Computed values

* Q³ α-cristobalite SiO2(101) surface (4.9 SiOH nm⁻²), band of the Si-O stretch of OH bonded to Si (one mode per cell) at the reacting site after the step O-HfCl3* + H2S → O-HfCl2(SH)* + HCl (earlier: HfCl4 binds at O-H and loses Cl as HCl), lateral cell size 1.6 nm²: rev-vdW-DF2 (remark: such values missed their lab check in r2SCAN+rVV10; the product may have lower forms) harmonic vibrational wavenumber ν̃ 921 cm^-1